DFT results

Q: What does DFT-LDA give for an isolated sheet of MoSeTe (P6₃mc) (1-layer slab)?
A: The computed electronic band gap is 1.33 eV.

Task: estimate the PBEsol+D3 result for ordered Ga₀.₅Al₀.₅Sb₀.₅As₀.₅ (I2₁2₁2₁).
Answer: average electron effective mass 0.04 m_0

Task: estimate the PW91 result for a neutral N vacancy (site 4 of 6) in InGa3Al2N6 (P3m1) (36-atom cell) (remark: doubtful).
Answer: total spin magnetic moment of the cell 1 μB

Task: estimate the DFT (PBE) result for a neutral Sb-on-As antisite (site 2 of 2) in Al3AsSb2 (P3m1) (48-atom cell, from the pure elements) (remark: doubtful).
Answer: formation energy 0.48 eV

Q: What does r2SCAN meta-GGA give for an isolated sheet of ordered Sn₀.₅Ge₀.₅Sb₂Te₄?
A: The VBM depth below vacuum is 4.70 eV.

Task: estimate the PET-OMat-S (machine-learned potential) result for CeFeNiSi (Cmcm).
Answer: atomic volume 16.2 Å³/atom

Q: What does AM05 give for NbWMo₂Ge₄Si₄ (P1)?
A: The E_f is -0.40 eV per atom.

Q: What does DFT (PBE) give for Oᵢ⁰ in TiPtGe (R3m) (biaxially strained by -0.5% in the (111) plane, supercell of 24 atoms, pure-element chemical potentials) (remark: doubtful: it includes the strain energy of another functional's geometry)?
A: The formation energy is 0.07 eV.

Q: What does DFT (PBEsol) give for the (110) face of SnSeS (Imma) (slab thickness = 5.3 Å)?
A: The surface energy γ is 0.33 J m⁻².

Q: What does DFT (PBE) give for Ga₂ScAs₃ (Cm)?
A: The average nearest-neighbor distance around Sc (CN = 4) is 2.623 Å.

Task: estimate the r2SCAN meta-GGA result for As substituting for Se in a sheet of SnSeTe (8.33% As) (remark: doubtful).
Answer: vacuum work function 5.04 eV

Task: estimate the DFT (PBE) result for the (112̄0) face of wurtzite InN (P6₃mc) (slab thickness = 5.4 Å).
Answer: surface energy γ 1.30 J m⁻²